(0001) face of beta-Si3N4 carrying 6.0 NH2 sites and 6.0 NH sites per nm², band of the N-H stretch of hydrogen-bonded NH bonded to two Si (one mode per cell) at the reacting site after the step N-H* + HfI4 → N-HfI3* + HI, supercell cross-section 1.5 nm² by r2SCAN+rVV10 (remark: such values missed their lab check in r2SCAN+rVV10; the product may have lower forms; rough for a hydrogen-bonded group) → anharmonic vibrational frequency in the Morse approximation 2877 1/cm
cubic Y2O3 [Ia-3], Ca_Y–Hf_Y complex, charge +1, spin 1/2, on the Y site with 6 O at a mean 2.28 Å and the Y site with 6 O at a mean 2.28 Å, about C1 symmetry, nucleus: O with 4 Y at 2.22 to 2.37 Å, 2.99 Å from the atom with the most spin by DD-PBE0 on HSE06 geometries → isotropic hyperfine interaction with the oxygen-17 nucleus -6.78 MHz, axial component of the ¹⁷O hyperfine tensor, (A∥ − A_iso)/2 -6.68 MHz, oxygen-17 quadrupole coupling constant (QCC) 1.02 MHz, site spin magnetisation (Voronoi-cell integration) 0.037 electrons
the reaction H2O* → OH* + H* on Ir(111) precovered with 2.5 Me-amd per nm², 1.61 nm² cell, Me-amd: N,N'-dimethylacetamidinate by harmonic transition-state theory on RPBE//rev-vdW-DF2 → log10 k_fwd (s⁻¹) at 200 °C 0.7, log10 k_fwd (s⁻¹) at 300 °C 2.5, log10 k_fwd (s⁻¹) at 400 °C 3.8, common logarithm of the rate constant of the back reaction in s⁻¹ per site, at 300 °C and unit coverages 8.7, base-10 logarithm of the reaction probability per incident gas molecule at 300 °C, if not blocked by the layer -8.7
Si(100)(2×1)-H, one H per dimer atom, with F substituted for H at 6.8 nm⁻², one impact of a neutral 25 eV Ar atom, normal incidence at 0 K, aimed 0.1 Å off the highest Si, the path missing an F 1.5 Å above the top by 0.59 Å and a top-level Si by 0.10 Å, when the force on the projectile is largest by DFT (r2SCAN) (remark: not checked against measurements; one trajectory, not a mean) → P.E. w.r.t. the resting slab and a non-interacting projectile 8.52 eV
amorphous oxide with a metal composition of In:Ga:Zn = 5:1:6, Zn atom (bonded to 4 O; to 5 O without the defect; 3.71 Å from the defect) at an O vacancy (charge +2; the missing O was bonded to 4 Zn; nearest metals Zn at 2.0 Å, Zn at 2.1 Å, Zn at 2.1 Å, Zn at 2.3 Å and Ga at 3.3 Å) by DFT (r2SCAN) (remark: such values missed their lab check; a learned potential made the glass; the sign means little, as η is near 1) → ⁶⁷Zn quadrupolar coupling constant C_Q 15.8 MHz, asymmetry parameter of the nuclear quadrupole interaction 0.90
monoclinic ZrO2 [P21/c], Cl_O–Sc_Zr complex, charge -1, spin 1/2, on the O site with 3 Zr at a mean 2.09 Å, about C1 symmetry, nucleus: Zr with 7 O at 2.05 to 2.30 Å, 3.29 Å from the atom with the most spin by PBEsol on HSE06 geometries (remark: hardly checked against measurements for such a metal; much of the isotropic part may be the PAW potential's error; the isotropic part is numerically unsure by about 3 MHz; the orbital term is left out, and may be large; the isotropic part lacks core polarization) → isotropic hyperfine parameter a for zirconium-91 5.35 MHz
Be and Zr co-doped wurtzite GaN (4.17% and 4.17% of cation sites, respectively), stress-free, Ga44Be2Zr2N48 SQS supercell, one configuration by r2SCAN+rVV10 (remark: not checked against measurements) → clamped static relative permittivity perpendicular to the c axis 9.94, static dielectric constant along c at fixed strain 11.17
Ge dangling bond back-bonded to three Si atoms near the SiO2/relaxed Si0.75Ge0.25(001) interface, 0.5 Å into the Si0.75Ge0.25 from interface 2, total charge 0, reaction: Ge• + HF → Ge-F + H by r2SCAN+rVV10 (remark: one path at one site in one model; the released atom ends up bonded, not free; the products have a lower arrangement; not checked against measurements) → reverse activation energy 1.26 eV, energy difference between final and initial states, E_f − Ei 0.00 eV